* Ba3Ti3O6(BO3)2 (#189): DFT-HSE06 net magnetic moment 0.00 μB/atom
* LiBeSb (#186): DFT-r2SCAN net magnetic moment 0.00 μB/atom
* K2SnNb3O9 (P3m1): DFT-r2SCAN net magnetic moment 0.00 μB/atom
* Ta4ReSi3 (#140): DFT-r2SCAN net magnetic moment 0.00 μB/atom